Calculated properties

formula & symmetry & case & method & remark & heat of formation [eV/atom] \\
\hline
monoclinic HfPtSe$_{2}$Te$_{2}$ & Pm, monoclinic & 2D slab, 1-layer slab & LDA & doubtful: it includes the strain energy of another functional's geometry & -0.59 \\
trigonal ZrMo$_{2}$O$_{8}$ & P$\bar{3}$m1, trigonal & 2D slab, 1-layer slab & r²SCAN+rVV10 & doubtful: it includes the strain energy of another functional's geometry & -2.50 \\
monoclinic Mg$_{4}$Zn$_{3}$HgSe$_{2}$Te$_{6}$ & Cm, monoclinic & - & MACE-MPA-0 (machine-learned potential) & - & -0.70 \\
Ga₂AlInO₆ & R3 & - & SCAN & doubtful: it includes the strain energy of another functional's geometry & -2.32 \\
Ca2ZrHfO6 & R3m & - & r²SCAN & - & -3.56 \\
CuTe2I & P21/c & - & PET-OMAD-S (machine-learned potential) & - & -0.14 \\
orthorhombic Li$_{9}$Bi$_{2}$Sb & Immm, orthorhombic & - & r²SCAN+D3(BJ) & - & -0.69 \\
trigonal CaMg$_{2}$Bi$_{2}$ & P$\bar{3}$m1, trigonal & - & GGA-PBE & - & -0.55 \\